1. polar Pca2₁ phase of HfO₂ with 6.25 cat.% Al and H on 3.12% of anion sites, stress-free, one quasi-random Hf30Al2O62H2 cell, uniform polarization reversal through the tetragonal structure: r2SCAN+rVV10 (remark: not checked against measurements; the tetragonal structure is distorted) ferroelectric switching barrier 72.9 meV per formula unit, relative energy of the reversed state (initial state = 0, dopants not redistributed) 37.4 meV per formula unit, half of the polarisation reversal 2P_s along the c-axis 49.4 μC/cm2
2. cation-codoped polar orthorhombic ZrO₂ containing Ca (6.25% of cation sites) and W (6.25% of cation sites), stress-free, one quasi-random Zr28Ca2W2O64 cell, uniform polarization reversal through the tetragonal structure: DFT (r2SCAN) (remark: not checked against measurements) ferroelectric switching barrier 17.2 meV per formula unit, relative energy of the reversed state (initial state = 0, dopants not redistributed) -8.6 meV per formula unit, half of the polarisation reversal 2P_s along the c-axis 49.7 μC/cm2
3. wurtzite AlN with Ca on 8.33% of the cation sites and Ti on 8.33% of the cation sites, (0001) film at -1% biaxial strain, one quasi-random Al40Ca4Ti4N48 cell, lowest unconstrained path found for polarization reversal in 48 formula units: DFT (r2SCAN) (remark: not checked against measurements) ferroelectric switching barrier 81.6 meV per formula unit
4. cation-codoped polar orthorhombic ZrO₂ containing Ca (3.12% of cation sites) and W (3.12% of cation sites), stress-free, one quasi-random Zr30CaWO64 cell, lowest unconstrained path found for polarization reversal in 32 formula units: r2SCAN+rVV10 (remark: not checked against measurements) ferroelectric switching barrier 20.2 meV per formula unit
5. wurtzite GaN with Mg on 25% of the cation sites and Ge on 25% of the cation sites, stress-free, one quasi-random Ga24Mg12Ge12N48 cell, lowest unconstrained path found for polarization reversal in 48 formula units: HSE06 on r2SCAN+rVV10 geometries (remark: not checked against measurements) ferroelectric switching barrier 98.4 meV per formula unit
6. cation-codoped polar orthorhombic HfO₂ containing Mg (6.25% of cation sites) and Ta (12.5% of cation sites), stress-free, one quasi-random Hf26Ta4Mg2O64 cell, uniform polarization reversal with oxygen crossing the cation planes, through Pbcm: DFT (r2SCAN) (remark: not checked against measurements) ferroelectric switching barrier 180.8 meV per formula unit, relative energy of the reversed state (initial state = 0, dopants not redistributed) 4.0 meV per formula unit, half of the polarisation reversal 2P_s along the c-axis 71.9 μC/cm2
7. cation-codoped polar orthorhombic ZrO₂ containing Mg (6.25% of cation sites) and Mo (6.25% of cation sites), stress-free, one quasi-random Zr28Mg2Mo2O64 cell, uniform polarization reversal with the polar and spacer layers swapping roles: HSE06 on r2SCAN+rVV10 geometries (remark: not checked against measurements; the band's highest image may be no saddle; may be too low, as this method's own top may lie elsewhere; another path to the same state is lower) ferroelectric switching barrier 13.5 meV per formula unit
8. wurtzite BeO with Zn on 4.17% of the cation sites, stress-free, one quasi-random Be46Zn2O48 cell, lowest unconstrained path found for polarization reversal in 48 formula units: DFT (r2SCAN) (remark: not checked against measurements) ferroelectric switching barrier 53.8 meV per formula unit
9. wurtzite Al₀.₇₅Sc₀.₂₅N:Zr with 6.25% cation-site substitution and 2.08% of cation sites vacant for charge compensation, (0001) film at +2% biaxial strain, one quasi-random Al32Sc12Zr3N48 cell, lowest unconstrained path found for polarization reversal in 48 formula units: DFT (r2SCAN) (remark: not checked against measurements) ferroelectric switching barrier 40.1 meV per formula unit
10. wurtzite-type AlN doped with silicon on 4.17% of the cation sites and carbon on 4.17% of the anion sites, stress-free, one quasi-random Al46Si2C2N46 cell, uniform polarization reversal through the layered hexagonal structure: DFT (PBEsol) (remark: not checked against measurements) ferroelectric switching barrier 212.8 meV per formula unit, relative energy of the reversed state (initial state = 0, dopants not redistributed) 0.9 meV per formula unit, half of the polarisation reversal 2P_s along the c-axis 135.5 μC/cm2
11. Mg-doped wurtzite AlN with 12.5% cation substitution and compensating N vacancies on 4.17% of N sites, stress-free, one quasi-random Al42Mg6N46 cell, lowest unconstrained path found for polarization reversal in 48 formula units: HSE06 on r2SCAN+rVV10 geometries (remark: not checked against measurements) ferroelectric switching barrier 70.3 meV per formula unit
12. In/Y co-substituted wurtzite AlN with cation-site fractions of 16.7% In and 16.7% Y, stress-free, one quasi-random Al32In8Y8N48 cell, lowest unconstrained path found for polarization reversal in 48 formula units: DFT (r2SCAN) (remark: not checked against measurements) ferroelectric switching barrier 60.7 meV per formula unit
13. polar orthorhombic (Pca21) Hf0.5Zr0.5O2 with Zn on 3.12% of the cation sites and compensating vacancies on 1.56% of the O sites, (111) film at -2% biaxial strain, one quasi-random Zr16Hf15ZnO63 cell, lowest unconstrained path found for polarization reversal in 32 formula units: DFT-LDA (remark: not checked against measurements) ferroelectric switching barrier 21.7 meV per formula unit
14. polar orthorhombic (Pca21) Hf0.5Zr0.5O2 with Gd on 12.5% of the cation sites and compensating vacancies on 3.12% of the O sites, (001) film at -2% biaxial strain, one quasi-random Hf14Zr14Gd4O62 cell, lowest unconstrained path found for polarization reversal in 32 formula units: r2SCAN+rVV10 (remark: not checked against measurements) ferroelectric switching barrier 52.9 meV per formula unit
15. Zn/Si co-substituted wurtzite AlN with cation-site fractions of 16.7% Zn and 16.7% Si, (0001) film at -2% biaxial strain, one quasi-random Al32Zn8Si8N48 cell, lowest unconstrained path found for polarization reversal in 48 formula units: HSE06 on r2SCAN+rVV10 geometries (remark: not checked against measurements) ferroelectric switching barrier 93.9 meV per formula unit
16. polar o-ZrO₂ with 6.25% of the cations replaced by In and 1.56% of the O sites left vacant as compensation, (001) film at -2% biaxial strain, one quasi-random Zr30In2O63 cell, lowest unconstrained path found for polarization reversal in 32 formula units: DFT (r2SCAN) (remark: not checked against measurements) ferroelectric switching barrier 29.1 meV per formula unit